Computed values

| Compound | Case | Method | Remark | Result |
|---|---|---|---|---|
| freestanding (111)-oriented monoclinic ZrO2 (P21/c) thin film with a thickness of 5 cation layers | at -3% biaxial strain, bare | one-shot HSE06 on r²SCAN+rVV10 orbitals and geometries | not checked against measurements; the k-mesh can miss a band edge | χ (mean of both faces) 2.28 eV |
| free-standing Hf0.5Zr0.5O2 slab (parent phase: polar orthorhombic Pca21, orientation: (101), cation layers: 8) | polar axis c, Hf and Zr in alternate planes, with 1 HF taken up on each face per 37 Å² cell | HSE06 on r²SCAN+rVV10 geometries | not checked against measurements; it may have no barrier to the lower form; sensitive to the arrangement of H; only metastable; the k-mesh can miss a band edge | bulk-referenced electron affinity (positive polarization face) 1.76 eV; E_vac − E_CBM(bulk) at the negative polar face 4.14 eV |